Q: What does r2SCAN+rVV10 give for a polar o-phase (Pca21) HfO$_2$ (001) film with 6 layers of metal ions and vacuum on both sides (c as the polar axis, H⁺ adsorbed on the negative surface and O exchanged for N on the positive surface, 1 of each per cell of area 26 Å²) (remark: not checked against measurements)?
A: The mean bond length of N bound to 4 cations (inside the film) is 2.13 Å and the mean Bader charge of N bound to 4 cations (inside the film) is -1.64 e.

Task: estimate the r2SCAN+rVV10//rev-vdW-DF2 result for cyclo[CH2CH2CH2CH2CH2] adsorbed on Mo(111) (remark: the same calculation in rev-vdW-DF2 missed its lab check).
Answer: adsorbate binding energy (negative = attractive) -0.65 eV and E$_{form}$ using CH$_4$ gas and H$_2$ gas as references 3.28 eV

Q: What does CCSD(T)//ωB97X-D3(BJ) give for gaseous AsOI2 (name: diiodooxoarsenic) (remark: not checked against measurements; probably a little low, as the bonds to iodine come out too short)?
A: The EA (vertical) is 3.50 eV and the anion vertical detachment energy is 4.22 eV.

Q: What does r2SCAN+rVV10 give for the reaction 1/2 H2(g) → H(surface) on clean NiAl(110) surface after uptake of 4.3 H atoms/nm² (surface unit cell of 0.92 nm²) (remark: this method missed its lab check)?
A: The mean reaction energy between zero coverage and this coverage is -0.44 eV and the mean reaction energy between 1.1 nm⁻² and this coverage is -0.45 eV.

Q: What does harmonic transition-state theory on RPBE//rev-vdW-DF2 give for AlClI$_2$(ads) → AlI$_2$(ads) + Cl(ads) on Al-terminated Al$_3$Ta(110) (remark: no saddle was found on the path)?
A: The log10 of the forward rate constant in s⁻¹ at 200 °C is 10.3, the log10 of the forward rate constant in s⁻¹ at 300 °C is 11.0, the log10 of the forward rate constant in s⁻¹ at 400 °C is 11.4, the 300 °C reverse rate constant per site at unit coverages, log10(k/s⁻¹) is 13.1 and the log10 of the reaction probability per gas-surface collision at 300 °C is 0.0.

Q: What does DFT-HSE06 give for an O vacancy with added 2 H near the interface of amorphous Al2O3 on bixbyite In2O3(001) (0.1 Å into the amorphous Al2O3 from interface 1) (remark: one site in one model; includes a wider rearrangement of the stack; not checked against measurements)?
A: The energy required to remove 2 H as free atoms, with the charge staying at +1 is 1.94 eV and the energy required to remove 2 H as free atoms, with the charge staying at 0 is 3.31 eV.

Task: estimate the RPBE result for the CsCl-type RuAl(110) / Si-terminated fluorite CoSi2(111) junction (listed from the bottom up, strained by up to 2.1%, each crystal's close-packed rows turned from the last one's by 9°) (remark: the same calculation in r2SCAN missed its lab check; an idealized interface).
Answer: work of adhesion between RuAl (bottom) and CoSi$_2$ (top) 2.72 J m⁻²

Q: What does r2SCAN+rVV10 give for the etch step (*O)3Si(OH) + H2O(g) → (*O)2Si(OH)2 + *OH (H2O breaking the Si-O back bond, with a neighbouring group of the surface as the proton's relay) on amorphous SiO$_2$ with a surface OH density of 4.1 nm⁻² (initial coordination shell of the reacting Si: 4 O at 1.59, 1.62, 1.64 and 1.65 Å, scissile bond 1.65 Å, supercell area 1.45 nm²) (remark: one patch of a glass that a learned potential made; one site of one small amorphous model; the surface is metastable, as it has a lower form)?
A: The length of the newly formed Si–O bond in the product is 1.63 Å, the length of the new O-H bond in the product (shorter of two) is 0.97 Å and the length of the new O-H bond in the product (longer of two) is 0.98 Å.